crystal & system & functional & remark & smallest-magnitude principal component of the carbon-13 HFC tensor [MHz] & principal ¹³C hyperfine coupling constant of intermediate magnitude [MHz] & largest-magnitude principal component of the carbon-13 HFC tensor [MHz] & core-polarization contribution to the ¹³C isotropic hyperfine coupling constant [MHz] \\
\hline
3C-SiC & Si self-interstitial, 3C polytype, charge +1, spin 1/2, about Cs symmetry, nucleus: C with 4 Si at 1.80 to 1.89 Å, 4.01 Å from the atom with the most spin & HSE06 & this charge is never the stable one; the state is in doubt & 22.1 & 22.1 & 26.1 & -0.75 \\